Simulation summary

Calculations on BeZnSi2P4 (space group I-4) with DFT-r2SCAN yield an electric field gradient V_zz at Be of 0.062 ×10²¹ V/m², an electric field gradient asymmetry η at the beryllium nucleus of 0.00, an absolute value of the nuclear quadrupole coupling constant of beryllium of 0.080 MHz, a highest nuclear quadrupole resonance frequency of beryllium of 0.040 MHz, an electric field gradient V_zz at Zn of 0.124 ×10²¹ V/m² and an electric field gradient asymmetry η at the zinc nucleus of 0.00. With r2SCAN+rVV10, we obtain for BaAg2GeSe2S2 (space group C2) an electron effective mass m* of 0.36 m_0. With DFT-r2SCAN, we obtain for Sr5Rh2Sb (space group I4/mcm) an average Bader volume of Sr of 23.6 Å3, an average Bader volume of Rh of 38.5 Å3 and an average Bader volume of Sb of 58.6 Å3. With DFT-r2SCAN, we obtain for Ti4Co2Pt3 (space group P-3m1) a bulk modulus B of 183 GPa. Calculations on RbBe2P3O10 (space group C2/c) with DFT-r2SCAN yield a B/G ratio of 1.56, a longitudinal speed of sound of 5.37 km/s, a speed of sound (transverse waves) of 3.16 km/s, an average sound velocity of 3.50 km/s, a Debye temperature of 440 K and a κ_L,min of 1.2 W/m-K. Calculations on Sr2Ca3Pt2 (space group C2/m) with DFT-r2SCAN yield a density of states at the Fermi level of 0.37 per eV per atom. Calculations on YCrTiO6 (space group Cc) with r2SCAN+U shifted to the HSE06 gap yield a calculated onset energy in excess of the band gap E_g of 0.07 eV, a threshold energy for direct absorption of 10 per micrometer of 2.42 eV, a direct optical absorption coefficient α at λ = 589 nm of 0.00 per μm and a photovoltaic efficiency limit of a 0.5 μm film from direct optical transitions of 12.8 %. Calculations on La2Pt4Zn5 (space group Fmmm) with DFT-r2SCAN yield an Im ε_inter at ħω = 0.5 eV of 99, an Im ε_inter at ħω = 0.75 eV of 54, an Im ε_inter at ħω = 1 eV of 30, an Im ε_inter at ħω = 1.25 eV of 25, an Im ε_inter at ħω = 1.5 eV of 23 and an Im ε_inter at ħω = 2 eV of 13. Calculations on Tl2SrO4 (space group Pnma) with DFT-r2SCAN yield an electron effective mass for density of states calculations of 0.18 m_0, a N_c at room temperature of 1.9e+18 cm⁻³, an energy of the next conduction band above the lowest one of 1.68 eV, a hole effective mass m_h* of 2.2 m_0, an effective hole mass for density of states calculations of 2.4 m_0 and a valence band effective density of states N_v at room temperature of 9.3e+19 cm⁻³. Calculations on cubic hafnium vanadate (space group Pa-3) with DFT-r2SCAN yield a band gap pressure coefficient of 24.3 meV/GPa, a calculated band-gap deformation potential dE_g/d ln V of -1.91 eV, a calculated hydrostatic deformation potential of the lowest direct gap (dE/d ln V) of -1.51 eV and a bulk modulus under hydrostatic loading of 78.7 GPa. Calculations on RbIn2TiBr6 (space group P-1) with r2SCAN+U+rVV10 yield a formation energy from the elements of -1.24 eV per atom. With r2SCAN+rVV10, we obtain for C20H18F4N2NiO6 (space group P-1) a magnetization of 0.047 T. Calculations on Y2Pd3PtSi4 (space group P-4m2) with DFT-r2SCAN yield a density of states at the Fermi level of 0.42 per eV per atom. With DFT-r2SCAN, we obtain for RaBeH4 (space group Ama2) a formation energy from the elements of -0.42 eV per atom. With DFT-r2SCAN, we obtain for La3Rh2Ag2Ge4 (space group Immm) a wavelength of the reflectance dip of 420 nm and a reflectivity at the dip wavelength of 39 %. With r2SCAN+rVV10, we obtain for C11H16N2O2S (space group P-1) an average Bader volume of C of 9.5 Å3, an average Bader volume of H of 6.2 Å3, an average Bader volume of O of 18.5 Å3, an average Bader volume of N of 11.1 Å3 and an average Bader volume of S of 5.7 Å3. Calculations on Y5Zn2Sb (space group I4/mcm) with DFT-r2SCAN yield a volume-specific absorption cross-section σ_abs/V of a small sphere in H₂O (400–700 nm) of 24 μm²/μm³ and a volume-specific absorption cross-section σ_abs/V of a small sphere in H₂O (700–1350 nm) of 6.2 μm²/μm³. With r2SCAN + SOC, we obtain for C6H6NNaO3S (space group P21/c) a r2SCAN band gap with spin-orbit coupling of 3.39 eV. Calculations on LiMnSb (space group P4/nmm) with r2SCAN shifted to the HSE06 gap yield a real part of the refractive index at 589 nm with the electric field perpendicular to c of 3.93 and a n (E ∥ c, λ = 589 nm) of 3.62. With DFT-r2SCAN, we obtain for Y4Ti3GeO14 (space group R-3m) a B/G ratio of 1.81, a longitudinal speed of sound of 8.32 km/s, a speed of sound (transverse waves) of 4.69 km/s, an average sound velocity of 5.22 km/s, a Debye temperature of 687 K and a κ_L,min of 1.9 W/m-K. With r2SCAN+rVV10, we obtain for dipotassium tetrathiomolybdate (space group Pnma) a bulk modulus B of 20 GPa. With r2SCAN+rVV10, we obtain for InGaSn2S5 (space group Cmc21) a number of electrons in occupied 5s states per Sn atom of 1.8, a tin 5s band centre (filled states only, valence band top at zero) of -5.68 eV, a number of electrons in occupied 5p states per Sn atom of 1.6, a number of electrons in occupied 3p states per S atom of 4.6 and a sulfur 3p band centre (filled states only, valence band top at zero) of -3.31 eV. With DFT-r2SCAN, we obtain for MgZn11Al (space group C2/m) an Im ε_inter at ħω = 3 eV of 11 and an Im ε_inter at ħω = 5 eV of 2.0. Calculations on AgSn(SO4)2 (space group R-3) with DFT-r2SCAN yield a basal-plane hole effective mass of 7.0 m_0. Calculations on Eu3O(OH)4 (space group P-3m1) with DFT-HSE06 yield a calculated minimum vertical gap between the valence and conduction bands of 1.16 eV. Calculations on IrPdZnGa (space group P4mm) with DFT-r2SCAN yield an Im ε_inter at ħω = 3 eV of 11 and an Im ε_inter at ħω = 5 eV of 6.9. With r2SCAN+rVV10, we obtain for (N2H5)2(C2N8) (space group P-1) an energy spacing of the two uppermost valence bands of 0.02 eV. With DFT-r2SCAN, we obtain for Y2Ni3RuP4 (space group P-4m2) an average partial charge on yttrium by Bader partitioning of 1.76 e, an average partial charge on nickel by Bader partitioning of -0.12 e, an average partial charge on ruthenium by Bader partitioning of -0.34 e and an average partial charge on phosphorus by Bader partitioning of -0.70 e. Calculations on β′-TiCu4 with DFT-r2SCAN yield a Cu–Cu nearest-neighbor distance of 2.56 Å and a minimum Ti–Cu interatomic distance of 2.59 Å. Calculations on Au6GaGe2 (space group C2/m) with DFT-r2SCAN yield a width of the energy range where the principal components of Re ε differ in sign of 0.00 eV and an absorptive part ε_2 of the interband dielectric function averaged from 800 to 2500 nm of 55. With DFT-r2SCAN, we obtain for HfNbMn (space group Imma) a density of states at the Fermi level of 0.60 per eV per atom. With r2SCAN+rVV10, we obtain for C6H8AgN3O2 (space group P21) a number of electrons in occupied 4d states per Ag atom of 9.8, a silver 4d band centre (filled states only, valence band top at zero) of -2.09 eV, a number of electrons in occupied 2p states per C atom of 2.6, a carbon 2p band centre (filled states only, valence band top at zero) of -5.39 eV, a number of electrons in occupied 2p states per O atom of 4.8 and an oxygen 2p band centre (filled states only, valence band top at zero) of -2.90 eV.